Simulation summary

Ca3Y2Te6 in R-3m, #166 by r2SCAN meta-GGA → atomic volume 34.1 Å^3/atom
tetragonal MnFeAs by r2SCAN meta-GGA → max. atomic moment 3.95 Bohr magnetons, modulus of the electron spin polarization P(EF) 0.0 % [expt.: ordered moment = 3.6 μB (tetragonal, for Mn, 290 K)]
FeCr2Se4 in C2/m, #12 by r2SCAN meta-GGA → density 5.81 g/cc, decomposition energy (negative if stable) 23 meV per atom, energy of cohesion 3.80 eV atom⁻¹ [expt.: density = 5.71 g/cm³ (monoclinic, NiAs-related, X-ray)]
GdFe3(BO3)4 in R32, #155 by r2SCAN+U → density 4.62 g/cc, decomposition energy (negative if stable) 10 meV per atom
BiCrTeO6 in P-31c by r2SCAN+U → magnetization M 0.00 μB per atom
inverse spinel Co2MnO4 in Imma, #74 by r2SCAN+U+rVV10 → density 5.62 g/cc
LiNbOsSn in F-43m, #216 by r2SCAN meta-GGA → atomic volume 15.8 Å^3/atom
CsTlTe3 in P2_1/c, #14 by r2SCAN+rVV10 → theoretical band gap 0.79 eV
CuAu-I ordered In0.5Ga0.5As in P-4m2, #115 by HSE06 hybrid DFT → theoretical band gap 0.71 eV [expt.: In0.5Ga0.5As (alloy, F-43m): band gap = 0.72 eV (polycrystal, 300 K, direct, n = 5e16 to 2.5e18 cm-3, photoconductivity)]
Al3CrO6 in R3, #146 by HSE06 hybrid DFT → bandgap calculated with the HSE06 hybrid functional 5.62 eV
Fe2(O2)(P2O7) in P-1 by r2SCAN+U → heat of formation -1.89 eV atom⁻¹
KMg4N3 in P4/mmm, #123 by r2SCAN meta-GGA → density 2.40 g/cc, decomposition energy (negative if stable) 220 meV per atom, energy of cohesion 3.32 eV atom⁻¹